compound & case & functional & remark & result \\
\hline
Cl-covered Ge(001)-2×1 & neutral As atom on Ge's site, 1.28 nm² cell & rev-vdW-DF2//r2SCAN+rVV10 & r2SCAN+rVV10 missed its lab check & segregation energy from layer 9 to the surface layer, negative if favorable 0.26 eV; segregation energy from layer 9 to layer 2, negative if favorable -0.27 eV; segregation energy from the ninth to the third atomic layer (between the dimer rows), negative if favourable -0.01 eV; E$_{seg}$(9→3), site below a dimer row, negative = favourable -0.21 eV; E$_{seg}$(9→4), inter-row site, negative = favourable -0.10 eV; ΔE$_{seg}$ (L9 → L4, sub-dimer-row site), <0 favourable -0.14 eV \\
Si(001)-(2×1):H at −3.0% in-plane strain & neutral Sn atom on Si's site, 2.22 nm² surface cell & HSE06-D3(BJ)//r2SCAN+rVV10 & r2SCAN+rVV10 missed its lab check & segregation energy from the ninth atomic layer to the top atomic layer (negative if favourable) -0.19 eV; segregation energy from the ninth atomic layer to the second atomic layer (negative if favourable) -0.13 eV; segregation energy from the ninth atomic layer to the third atomic layer (between the dimer rows) (negative if favourable) -0.21 eV; segregation energy from the ninth atomic layer to the third atomic layer (under a dimer row) (negative if favourable) 0.07 eV; segregation energy from the ninth atomic layer to the fourth atomic layer (between the dimer rows) (negative if favourable) -0.18 eV; segregation energy from the ninth atomic layer to the fourth atomic layer (under a dimer row) (negative if favourable) 0.17 eV \\
clean Si(001)-(2×1) surface & neutral C atom on Si's site, surface cell area 2.36 nm² & rev-vdW-DF2//r2SCAN+rVV10 & r2SCAN+rVV10 missed its lab check & segregation energy from layer 9 to the surface layer, negative if favorable -0.69 eV; segregation energy from layer 9 to layer 2, negative if favorable -0.18 eV; segregation energy from the ninth to the third atomic layer (between the dimer rows), negative if favourable 0.37 eV; E$_{seg}$(9→3), site below a dimer row, negative = favourable -0.64 eV; E$_{seg}$(9→4), inter-row site, negative = favourable 0.27 eV; ΔE$_{seg}$ (L9 → L4, sub-dimer-row site), <0 favourable -0.60 eV \\
clean Si(001)-2×1, strained by +1.5% in its plane & neutral Ge atom on Si's site, 2.44 nm² cell & rev-vdW-DF2//r2SCAN+rVV10 & r2SCAN+rVV10 missed its lab check & segregation energy from layer 9 to the surface layer, negative if favorable -0.39 eV; segregation energy from layer 9 to layer 2, negative if favorable -0.05 eV; segregation energy from the ninth to the third atomic layer (between the dimer rows), negative if favourable -0.06 eV; E$_{seg}$(9→3), site below a dimer row, negative = favourable 0.03 eV; E$_{seg}$(9→4), inter-row site, negative = favourable -0.05 eV; ΔE$_{seg}$ (L9 → L4, sub-dimer-row site), <0 favourable 0.02 eV \\
H-terminated Si(001)-(2×1) under −3.0% biaxial strain & neutral As atom on Si's site, surface cell area 2.22 nm² & RPBE//r2SCAN+rVV10 & r2SCAN+rVV10 missed its lab check & segregation energy from layer 9 to the surface layer, negative if favorable 0.43 eV; segregation energy from layer 9 to layer 2, negative if favorable 0.05 eV; segregation energy from the ninth to the third atomic layer (between the dimer rows), negative if favourable 0.17 eV; E$_{seg}$(9→3), site below a dimer row, negative = favourable 0.00 eV; E$_{seg}$(9→4), inter-row site, negative = favourable 0.08 eV; ΔE$_{seg}$ (L9 → L4, sub-dimer-row site), <0 favourable 0.01 eV \\
clean Si(001)-(2×1) surface & neutral Sb atom on Si's site, surface cell area 2.36 nm² & r2SCAN+rVV10 & this method missed its lab check & segregation energy from layer 9 to the surface layer, negative if favorable -1.69 eV; segregation energy from layer 9 to layer 2, negative if favorable -0.45 eV; segregation energy from the ninth to the third atomic layer (between the dimer rows), negative if favourable -0.36 eV; E$_{seg}$(9→3), site below a dimer row, negative = favourable -0.16 eV; E$_{seg}$(9→4), inter-row site, negative = favourable -0.32 eV; ΔE$_{seg}$ (L9 → L4, sub-dimer-row site), <0 favourable -0.25 eV \\